| formula | system | theory | energy relative to the unstrained cell [meV/atom] | mean in-plane stress, positive in tension [N/m] |
|---|---|---|---|---|
| Bi2Te2Se | atomically thin sheet, both in-plane lattice constants changed by -0.8% | DFT-LDA | 1.260 | -0.669 |